Calculations on Mg3Y2O6 in R3m, rhombohedral with r2SCAN yield a lowest optical phonon at the zone centre (negative if imaginary) of 69.01 cm⁻¹, a mean electronic relative permittivity of 3.317, a long-wavelength refractive index (mean over directions) of 1.821 and a birefringence (extraordinary less ordinary index) of -0.044.
With LDA, we obtain for SrCa2O3 in P-3m1, trigonal (at 12 gigapascals) a lowest optical phonon at the zone centre (negative if imaginary) of 143.9 cm⁻¹, a mean electronic relative permittivity of 3.978, a long-wavelength refractive index (mean over directions) of 1.994 and a birefringence (extraordinary less ordinary index) of 0.003.
Calculations on BaSrCa2Zn in P4/mmm, tetragonal with PET-OMat-S (machine-learned potential) yield a lowest optical phonon at the zone centre (negative if imaginary) of 23.41 cm⁻¹.
With MACE-MPA-0 (machine-learned potential), we obtain for Co4Al3Sn in P4/mmm, tetragonal a lowest optical phonon at the zone centre (negative if imaginary) of 95.37 cm⁻¹.
Calculations on Ba6MgZnO8 in R32, rhombohedral with r2SCAN yield a lowest optical phonon at the zone centre (negative if imaginary) of 57.09 cm⁻¹.
Calculations on SnGe in P3m1, trigonal (+1.5% (11-20) biaxial strain, out-of-plane dimension fixed) with r2SCAN yield a lowest optical phonon at the zone centre (negative if imaginary) of 37.86 cm⁻¹.
With PET-OMat-S (machine-learned potential), we obtain for Li2GeN2 in I4/mmm, tetragonal a lowest optical phonon at the zone centre (negative if imaginary) of 185.7 cm⁻¹.
With PBEsol, we obtain for SrPdO3 in C2/m, monoclinic a lowest optical phonon at the zone centre (negative if imaginary) of 70.02 cm⁻¹, a mean electronic relative permittivity of 5.906 and a long-wavelength refractive index (mean over directions) of 2.430.